Task: estimate the DFT-HSE06 result for interstitial H in amorphous InGaZnO4 (cooled at 3 K/ps) (168-atom sample no. 8, Fermi level at the conduction band minimum, against ½H2) (remark: a learned potential made the glass; not checked against measurements; includes a lasting rearrangement of the glass).
Answer: formation energy at the most stable site (charge -1, as a hydroxyl beside two trapped electrons) 0.56 eV